r2SCAN+rVV10 gives Pmn21 TaIrTe4(001) on Pnma TiSi(001) a work of separation of 0.89 J/m², a shortest distance across of 2.62 Å and a contact potential of 0.59 eV.
hybrid DFT (HSE06) gives ZnSnSb2(101) (I-42d) on CdSnAs2(101) (I-42d), coincidence cell 2 (remark: not checked against measurements) a valence offset (film less substrate) of 0.59 eV and a conduction offset (film less substrate) of 0.76 eV.
r2SCAN with HSE06 band edges gives IrGe/ZnS(110) (remark: this method failed a lab check: a barrier's change between two contacts on one III–V crystal; this method failed a lab check: a barrier's change between two nitrides or other such compounds on Si or Ge) an electron barrier of 1.73 eV and a hole barrier of 1.62 eV.
DFT (r2SCAN) predicts that MgY/3C-SiC(110) has an interface energy of 1.23 J/m².
r2SCAN with HSE06 band edges gives Nb/3C-SiC(100) (remark: this method failed its lab check) an electron barrier of 0.35 eV and a hole barrier of 1.87 eV.
r2SCAN+rVV10 gives a film of Zr3AlN(010) (Cmcm) on In2Si2O7(010) (C2/m) a shortest distance across of 2.22 Å and an interface dipole of 0.55 eV.
r2SCAN+rVV10 gives a film of BaS(100) (Fm-3m) on TlErS2(0001) (R-3m) a work of separation of 0.21 J/m², a shortest distance across of 3.36 Å and an interface dipole of -0.26 eV.
r2SCAN+rVV10 predicts that lithiophosphate-structured Li3PO4(110) covered by Ca(111) (remark: this method failed its lab check) has a work of separation of 0.36 J/m², a work of adhesion (at most twice the metal's surface energy) of 0.36 J/m² and a contact angle of 111 degrees.
r2SCAN with HSE06 band edges predicts that VPd2/Si(100) (remark: this method failed its lab check) has an electron barrier of 0.61 eV and a hole barrier of 0.51 eV.
r2SCAN+rVV10 gives a film of HfSe3(001) (P2_1/m) on ThOSe(001) (P4/nmm) a work of separation of 0.27 J/m², a shortest distance across of 3.48 Å and an interface dipole of -0.20 eV.
DFT (r2SCAN) gives MgAu/SiGe(100) an interface energy of 0.86 J/m².
r2SCAN+rVV10 with HSE06 band edges gives Ga2AsP(100) (P-4m2) [zincblende (110)] on In6S7(100) (P2_1/m) a valence offset (film less substrate) of -0.48 eV and a conduction offset (film less substrate) of 0.57 eV.
HSE06+SOC predicts that an In0.875Ga0.125As/GaAs0.0625Sb0.9375 heterostructure, pseudomorphic on GaSb(001) has an electron barrier from the first layer into the second of 0.780 eV, a hole barrier from the first layer into the second of -0.498 eV, a calculated first layer's gap of 0.218 eV and a calculated second layer's gap of 0.500 eV.
r2SCAN+rVV10 gives F-43m InAs(110) on P-4m2 AlInAs2(100) [zincblende (110)] (remark: not checked against measurements) a valence offset (film less substrate) of 0.15 eV and a conduction offset (film less substrate) of -0.95 eV.
DFT (r2SCAN) predicts that crystalline Ta3Ir on amorphous ZrO2 with 2 O/nm² between them (remark: a learned potential made the glass) has a work function of the parted electrode of 4.647 eV and a unrelaxed work of separation of 3.835 J/m².
r2SCAN+rVV10 predicts that Fm-3m Ir(111) on R-3m HgIn(01-12) has a work of separation of 3.05 J/m², a shortest distance across of 2.71 Å and a contact potential of 1.52 eV.